HSE06 hybrid DFT gives monoclinic Hf0.5Zr0.5O2 (P21/c) containing V substituents at 12.5% of cation sites, with charge neutrality kept by cation vacancies at 3.12% of cation sites (stress-free, one quasi-random Zr14Hf13V4O64 cell) (remark: not checked against measurements) a ⟨ε∞⟩ of 4.53.
PBEsol + Landauer transport gives the fcc Al Σ3 [1-10] ATGB with (11-1)/(-1-15) planes (remark: the same calculation in r2SCAN missed its lab check) a specific resistance of 0.221 fΩ m², a mean reflection coefficient for electrons arriving from the (11-1) grain of 23.2 %, a mean reflection coefficient for electrons arriving from the (-1-15) grain of 26.5 % and a conductance per area from the Landauer formula of 1.127 ×10¹⁵ S/m².
r²SCAN-D4/SMD//B3LYP-D4 predicts that the reaction H2O + SiH2(GeH3)2 → SiH(OH)(GeH3)2 + H2 in aqueous solution (undissociated molecules at 1 mol/L in pure water, no explicit solvent) (remark: checked against only a few measurements) has a ΔrG(25 °C) of -49.0 kJ mol⁻¹.
scalar-relativistic ωB97M-V gives an isolated system of one neutral rubidium atom and one neutral gold atom (lowest electronic state found, relative to the separate atoms) (remark: not checked against measurements) an interatomic potential at 2.4 Å of -1.406 eV.
r2SCAN meta-GGA predicts that an N dangling bond (backed by three Ga) with added H near the interface of Si3N4 on the polar faces of Al0.25Ga0.75N (1.0 Å into the Al0.25Ga0.75N from interface 2, the N face, (000-1), of Al0.25Ga0.75N against Si3N4) (remark: one site in one model; this method missed its lab check) has a d(N-H), q = 0 of 1.025 angstrom, a harmonic N-H stretch wavenumber, charge state 0 of 3317 cm-1, an anharmonic N–H stretch-mode frequency at charge state 0 of 3125 cm-1, a harmonic ν(N-D) at q = 0 of 2424 cm-1 and a ν_anh(N-D), charge 0 of 2321 cm-1.
HSE06 hybrid DFT predicts that wurtzite Al0.75Sc0.25N containing 50 at.% gallium relative to total cations (stress-free, one quasi-random Ga24Sc12Al12N48 cell, single domain) (remark: not checked against measurements) has an elastic tensor component C11 of 315 GPa, an elastic tensor component C12 of 141 GPa, an elastic tensor component C13 of 121 GPa, an elastic tensor component C33 of 271 GPa and an elastic tensor component C44 of 91 GPa.
HSE06 + transition-state theory with a kT/h prefactor predicts that a regular Si-O bond near the interface of HfO2/SiO2 on Si0.75Ge0.25(001) strained to Si (0.5 Å into the amorphous SiO2 from interface 1, the upper (001) face of Si0.75Ge0.25 against SiO2, total charge 0, reaction: Si-O + H2 → Si-H + H-O) (remark: one path at one site in one model; may include a change elsewhere in the stack; the reactants have a lower arrangement; not checked against measurements) has a log₁₀ of the forward reaction rate (s⁻¹) including zero-point energy at 125 °C of -11.4 and a log₁₀ of the forward reaction rate (s⁻¹) including zero-point energy at 400 °C of -1.2.
r²SCAN with semicore states gives an O atom (bonded to 1 In and 2 Ga at 1.82 to 2.16 Å) in amorphous oxide of In and Ga in the atomic ratio 1:5 (defect-free, quenched sample 2) (remark: such values missed their lab check; a learned potential made the glass) a ¹⁷O C_Q of 6.06 MHz.